Ca$_{2}$CoRh$_{3}$ (#166) by DFT-LDA -> net spin moment 0.25 μ_B/atom
Sc8BiSbTe6 (Fmm2), +1% uniaxial strain along [010] by GGA-PBEsol -> volume per atom 25.0 Å3/atom
MgZnLa$_{2}$Ge$_{2}$ (#71), fixed MgZnLa$_{2}$Sn$_{2}$ cell by r²SCAN -> density of states N(E) averaged over approximately E$_{F}$ ± 0.2 eV 0.436 states/eV per atom, G$_{VRH}$ 29.24 GPa, Hill Young's modulus E$_{H}$ 68.35 GPa, Poisson's ratio ν$_{H}$ in the Hill approximation 0.169, polycrystalline longitudinal sound velocity 3.781 km/s, transverse acoustic velocity v$_{T}$ in polycrystalline form 2.387 km/s
CaCoNiGe$_{2}$ (#119) by GGA-PBEsol -> volume per atom 15.9 Å3/atom
LiZrPdAl (P-43m) by AM05 (remark: doubtful: it includes the strain energy of another functional's geometry) -> ΔH$_{f}$ -0.49 eV per atom
Mo2TaSe2Te4 (P3m1), on the lattice of Mo2VSe2Te4 by rev-vdW-DF2 -> density of states N(E) averaged over approximately E$_{F}$ ± 0.2 eV 0.519 states/eV per atom
BePbPSb (#9) by HSE -> K$_{0}$ 59 GPa
xenon (Xe) (#225) by B3LYP -> calculated minimum direct band gap 7.618 eV [measured: Xe (fcc, Fm-3m): band gap 9.3 eV]
GaAlS$_{2}$ (#187) by PET-OMAD-S+D3(BJ) (machine-learned potential) -> volume per atom 20.3 Å3/atom
Sc6As4TeS (C2/m), -2% uniaxial strain along [001] by r²SCAN -> volume per atom 20.6 Å3/atom
Cd6S2SeTe3 (P3m1) by optB88-vdW (remark: doubtful: the gap is so narrow that the bands may be crossed or inverted) -> calculated electronic band gap 0.02 eV
Cd2SeTe (P3m1) by r²SCAN+rVV10 -> volume per atom 31.4 Å3/atom